compound; space group; case; functional; result
Ti2CBi; P63/mmc; (0001) surface; the study of adsorption in BEEF-vdW (on RPBE's structures); "BEEF-vdW ensemble spread of the H* binding energy 0.13 eV; Bayesian error estimate for the OH adsorption energy (BEEF-vdW) 0.36 eV; BEEF-vdW error estimate for the adsorption energy of H relative to that of OH 0.27 eV"
B20 MnSi; P213; (100) surface; the study of adsorption in BEEF-vdW (on RPBE's structures); "BEEF-vdW ensemble spread of the H* binding energy 0.07 eV; Bayesian error estimate for the CH₃ adsorption energy (BEEF-vdW) 0.12 eV; BEEF-vdW error estimate for the adsorption energy of H relative to that of CH₃ 0.05 eV"
Hf6NiSb2; P-62m; (11-20) surface; the study of adsorption in BEEF-vdW (on RPBE's structures); "BEEF-vdW ensemble spread of the H* binding energy 0.05 eV; BEEF-vdW ensemble spread of the Cl* binding energy 0.14 eV; σ_BEEF-vdW(ΔE_ads(H) − ΔE_ads(Cl)) 0.10 eV"
Cu3O2; R-3m; (11-20) surface; the study of adsorption in BEEF-vdW (on RPBE's structures); BEEF-vdW ensemble spread of the H* binding energy 0.22 eV
Hf2Ti3C4; C2/m; (31-2) surface, slab: large; the study of adsorption in BEEF-vdW (on RPBE's structures); BEEF-vdW ensemble spread of the H* binding energy 0.12 eV
(100)-oriented rocksalt NbC surface; -; -; the study of adsorption in BEEF-vdW (on RPBE's structures); "BEEF-vdW ensemble spread of the H* binding energy 0.09 eV; Bayesian error estimate for the OH adsorption energy (BEEF-vdW) 0.28 eV; BEEF-vdW error estimate for the adsorption energy of H relative to that of OH 0.25 eV"
Rh2Bi3; P63/mmc; (0001) surface; the study of adsorption in BEEF-vdW (on RPBE's structures); "BEEF-vdW ensemble spread of the H* binding energy 0.08 eV; Bayesian error estimate for the OOH adsorption energy (BEEF-vdW) 0.29 eV; BEEF-vdW error estimate for the adsorption energy of H relative to that of OOH 0.24 eV"
(100)-oriented Ni₅IrIn₃Sn₃ surface; Pmm2; -; the study of adsorption in BEEF-vdW (on RPBE's structures); "BEEF-vdW ensemble spread of the H* binding energy 0.10 eV; BEEF-vdW ensemble spread of the S* binding energy 0.21 eV; σ_BEEF-vdW(ΔE_ads(H) − ΔE_ads(S)) 0.14 eV"
(001)-oriented Ti₄CO₅ surface; C2/m; -; the study of adsorption in BEEF-vdW (on RPBE's structures); BEEF-vdW ensemble spread of the H* binding energy 0.21 eV
(110)-oriented FeSi-type TcSi surface; -; -; the study of adsorption in BEEF-vdW (on RPBE's structures); "BEEF-vdW ensemble spread of the H* binding energy 0.08 eV; Bayesian error estimate for the CO adsorption energy (BEEF-vdW) 0.13 eV; BEEF-vdW error estimate for the adsorption energy of H relative to that of CO 0.08 eV"
(110)-oriented Heusler Co₂TiSn surface; Fm-3m; -; the study of adsorption in BEEF-vdW (on RPBE's structures); "BEEF-vdW ensemble spread of the H* binding energy 0.06 eV; BEEF-vdW ensemble spread of the N* binding energy 0.26 eV; σ_BEEF-vdW(ΔE_ads(H) − ΔE_ads(N)) 0.25 eV"
(0001)-oriented BiPd₂Te₃ surface; P-3m1; -; the study of adsorption in BEEF-vdW (on RPBE's structures); "BEEF-vdW ensemble spread of the H* binding energy 0.12 eV; BEEF-vdW ensemble spread of the S* binding energy 0.18 eV; σ_BEEF-vdW(ΔE_ads(H) − ΔE_ads(S)) 0.13 eV"
Rh3Pb2S2; R-3m; (0001) surface; the study of adsorption in BEEF-vdW (on RPBE's structures); "BEEF-vdW ensemble spread of the H* binding energy 0.10 eV; BEEF-vdW ensemble spread of the S* binding energy 0.17 eV; σ_BEEF-vdW(ΔE_ads(H) − ΔE_ads(S)) 0.19 eV"
CrFeCo4Al2; R-3m; (01-18) surface; the study of adsorption in BEEF-vdW (on RPBE's structures); BEEF-vdW ensemble spread of the H* binding energy 0.09 eV
(10-10)-oriented Zr₆ZnTe₂ surface; P-62m; -; the study of adsorption in BEEF-vdW (on RPBE's structures); BEEF-vdW ensemble spread of the H* binding energy 0.08 eV
(100)-oriented Ni₅RhIn₃Sn₃ surface; Pmm2; -; the study of adsorption in BEEF-vdW (on RPBE's structures); "BEEF-vdW ensemble spread of the H* binding energy 0.10 eV; BEEF-vdW ensemble spread of the S* binding energy 0.22 eV; σ_BEEF-vdW(ΔE_ads(H) − ΔE_ads(S)) 0.14 eV"
HfNi2Si3; I4/mmm; (001) surface, slab: large; the study of adsorption in BEEF-vdW (on RPBE's structures); BEEF-vdW ensemble spread of the H* binding energy 0.08 eV
(0001)-oriented BaNi₃Si₂ surface; P6₃/mmc; -; the study of adsorption in BEEF-vdW (on RPBE's structures); "BEEF-vdW ensemble spread of the H* binding energy 0.16 eV; Bayesian error estimate for the CO adsorption energy (BEEF-vdW) 0.14 eV; BEEF-vdW error estimate for the adsorption energy of H relative to that of CO 0.19 eV"
(10-10)-oriented Sc₆ZnTe₂ surface; P-62m; slab: large; the study of adsorption in BEEF-vdW (on RPBE's structures); "BEEF-vdW ensemble spread of the H* binding energy 0.18 eV; BEEF-vdW ensemble spread of the S* binding energy 0.22 eV; σ_BEEF-vdW(ΔE_ads(H) − ΔE_ads(S)) 0.15 eV"
TmPd5Si; P4/mmm; (112) surface; the study of adsorption in BEEF-vdW (on RPBE's structures); "BEEF-vdW ensemble spread of the H* binding energy 0.10 eV; BEEF-vdW ensemble spread of the S* binding energy 0.18 eV; σ_BEEF-vdW(ΔE_ads(H) − ΔE_ads(S)) 0.12 eV"
(0001)-oriented Mo₂Co₃Si surface; P6₃/mmc; -; the study of adsorption in BEEF-vdW (on RPBE's structures); "BEEF-vdW ensemble spread of the H* binding energy 0.09 eV; BEEF-vdW ensemble spread of the Cl* binding energy 0.16 eV; σ_BEEF-vdW(ΔE_ads(H) − ΔE_ads(Cl)) 0.17 eV"
(211)-oriented A15 Nb₃Au surface; -; -; the study of adsorption in BEEF-vdW (on RPBE's structures); BEEF-vdW ensemble spread of the H* binding energy 0.06 eV
(121)-oriented orthorhombic W₂C surface; -; slab: large; the study of adsorption in BEEF-vdW (on RPBE's structures); BEEF-vdW ensemble spread of the H* binding energy 0.07 eV
(40-41)-oriented ordered Hf₀.₂₅Zr₀.₇₅ surface; P6/mmm; slab: large; the study of adsorption in BEEF-vdW (on RPBE's structures); BEEF-vdW ensemble spread of the H* binding energy 0.09 eV
LaAu3Al4; P4/mmm; (102) surface; the study of adsorption in BEEF-vdW (on RPBE's structures); "BEEF-vdW ensemble spread of the H* binding energy 0.09 eV; Bayesian error estimate for the CO adsorption energy (BEEF-vdW) 0.10 eV; BEEF-vdW error estimate for the adsorption energy of H relative to that of CO 0.11 eV"
(061)-oriented HfZrCuSi₄ surface; Cmcm; -; the study of adsorption in BEEF-vdW (on RPBE's structures); BEEF-vdW ensemble spread of the H* binding energy 0.06 eV
(001)-oriented Ta₆S surface; P-1; -; the study of adsorption in BEEF-vdW (on RPBE's structures); BEEF-vdW ensemble spread of the H* binding energy 0.06 eV
(10-14)-oriented Fe₂Co₃Ga surface; P-3m1; -; the study of adsorption in BEEF-vdW (on RPBE's structures); "BEEF-vdW ensemble spread of the H* binding energy 0.08 eV; BEEF-vdW ensemble spread of the Cl* binding energy 0.14 eV; σ_BEEF-vdW(ΔE_ads(H) − ΔE_ads(Cl)) 0.14 eV"
(0001)-oriented ScZr₃ surface; P6₃/mmc; -; the study of adsorption in BEEF-vdW (on RPBE's structures); BEEF-vdW ensemble spread of the H* binding energy 0.07 eV
(110)-oriented Hf₃Ni₄As₄ surface; Immm; slab: large; the study of adsorption in BEEF-vdW (on RPBE's structures); "BEEF-vdW ensemble spread of the H* binding energy 0.23 eV; BEEF-vdW ensemble spread of the Cl* binding energy 0.26 eV; σ_BEEF-vdW(ΔE_ads(H) − ΔE_ads(Cl)) 0.07 eV"
Pd20Te7; R-3; (01-12) surface; the study of adsorption in BEEF-vdW (on RPBE's structures); "BEEF-vdW ensemble spread of the H* binding energy 0.09 eV; BEEF-vdW ensemble spread of the S* binding energy 0.22 eV; σ_BEEF-vdW(ΔE_ads(H) − ΔE_ads(S)) 0.15 eV"
(131)-oriented ZrIr surface; Cmcm; -; the study of adsorption in BEEF-vdW (on RPBE's structures); BEEF-vdW ensemble spread of the H* binding energy 0.09 eV